Simulation summary

r2SCAN+rVV10 gives a (21-32)-oriented tricesium monoxide surface (space group P6_3/mcm, No. 193) a surface energy γ of 0.13 J/m².

r²SCAN gives a (151)-oriented MAB phase manganese aluminum boride surface a surface energy γ of 2.27 J/m².

r²SCAN gives the (20-21) surface of Y3SnN2 (space group P63/mmc) a surface energy γ of 1.25 J/m².

r²SCAN predicts that the (010) surface of CuAlSeS (space group Cc) has a surface energy γ of 0.53 J/m².

PBEsol predicts that a (10-11)-oriented Ti2AlC MAX phase surface (space group P6_3/mmc, No. 194) has a surface energy γ of 2.37 J/m².

r2SCAN+rVV10 gives a (102)-oriented MgCdSn2As4 surface (space group I-4, No. 82) a surface energy γ of 0.75 J/m².

r2SCAN+rVV10 predicts that a (111)-oriented MnIr5 surface (space group P2/m, No. 10) has a surface energy γ of 2.79 J/m².

r²SCAN gives the (111) surface of Sr2La2MgTi3O12 (space group P1) a surface energy γ of 1.33 J/m².

r2SCAN+U predicts that a (110)-oriented Cr2TiO5 surface (space group Cmcm, No. 63) has a surface energy γ of 1.06 J/m².

r²SCAN predicts that a (11-23)-oriented Sc4ZnAl3 surface (space group R-3m, No. 166) has a surface energy γ of 1.58 J/m².

r²SCAN predicts that a (111)-oriented TcFe6Si surface (space group Cmmm, No. 65) has a surface energy γ of 2.48 J/m².

r²SCAN predicts that a (3-1-21)-oriented LiMg8Au6 surface (space group R-3, No. 148) has a surface energy γ of 0.91 J/m².